First-principles data

* MgNa2SnS4 (space group I-4, no. 82): DFT (LDA) hole mass (harmonic mean over directions) 0.668 m_e
* ordered Ga0.75Al0.25Se0.75S0.25 (space group P3m1, no. 156): SCAN+rVV10 hole mass (harmonic mean over directions) 0.638 m_e
* Cd3BeSeTe3 (space group P3m1, no. 156): DFT (PBEsol) hole mass (harmonic mean over directions) 0.220 m_e, shear modulus (Hill average) 16.25 GPa, Young's modulus (Hill average) 43.64 GPa, elastic constant C11 65.03 GPa, elastic constant C12 34.64 GPa
* Zr2SnS2Se4 (space group P3m1, no. 156): r2SCAN+rVV10 hole mass (harmonic mean over directions) 0.296 m_e
* CaPb3Ge2O8 (space group C2, no. 5), [010] axis strained uniaxially by -0.5%: DFT (r2SCAN) (remark: doubtful) hole mass (harmonic mean over directions) 1.884 m_e
* AgCdSbS4 (space group I-4), on the lattice of AgCdPS4: DFT (PBEsol) (remark: doubtful) hole mass (harmonic mean over directions) 0.973 m_e
* C10H6F6N2O2 (space group P-1, no. 2), pressure: 4 GPa: DFT (LDA) hole mass (harmonic mean over directions) 2.633 m_e
* C2H6Zn (space group P21/c, no. 14), pressure: 4 GPa: rVV10 hole mass (harmonic mean over directions) 1.647 m_e
* ordered Zr0.5Hf0.5O2 (space group Pmmm, no. 47): DFT (PBEsol) hole mass (harmonic mean over directions) 1.948 m_e
* C6H12O6Re2S2 (space group P-1): r2SCAN+rVV10 (remark: doubtful) hole mass (harmonic mean over directions) 4.263 m_e
* C4Br6 (space group C2/m, no. 12): r2SCAN+D3(BJ) (remark: doubtful) hole mass (harmonic mean over directions) 1.774 m_e
* Na4Li4HfTiO8 (space group P-1): LAK (remark: doubtful) hole mass (harmonic mean over directions) 1.408 m_e
* Cd4OS3 (space group Pmn21): DFT (PBEsol) hole mass (harmonic mean over directions) 0.277 m_e
* Cs2UO2Br4 (space group C2/m, no. 12): BEEF-vdW (remark: doubtful) hole mass (harmonic mean over directions) 2.632 m_e
* ZrSn2S4Se2 (space group Cm, no. 8): DFT (LDA) hole mass (harmonic mean over directions) 0.429 m_e
* Cd6HgTe7 (space group R3m, no. 160): DFT (PBEsol) (remark: doubtful: the gap is so narrow that the bands may be inverted) hole mass (harmonic mean over directions) 0.084 m_e